Compound; Space group; Functional; Remark; Result
CaMgScIn; F-43m; HSE06; -; "density of states within about 0.2 eV of the Fermi energy 0.463 states/eV per atom; Fermi velocity averaged over the Fermi surface 4.408 10⁵ m/s; polycrystalline shear modulus in the Voigt-Reuss-Hill approximation 30.57 GPa; modulus of elasticity (Hill average) 75.18 GPa; stiffness matrix element C11 65.81 GPa; stiffness matrix element C12 36.59 GPa"
YFe2GeSi; I4mm, no. 107; r2SCAN; "doubtful: it relaxed to a cell whose proportions differ from the given one's by over 8%; without LO-TO splitting"; maximum zone-center phonon frequency (no LO-TO splitting) 376 cm⁻¹